{"formula": "As4GaIn3", "sg": "P-4m2, tetragonal", "case": "-0.75% equibiaxial strain in (110)", "xc": "PBEsol", "remark": "without LO-TO splitting", "maximum zone-center phonon frequency (no LO-TO splitting) [cm-1]": 242}
{"formula": "B2FeLa2NiRh4", "sg": "I4/mmm, tetragonal", "xc": "SevenNet-l3i5 (machine-learned potential)", "remark": "without LO-TO splitting", "maximum zone-center phonon frequency (no LO-TO splitting) [cm-1]": 587}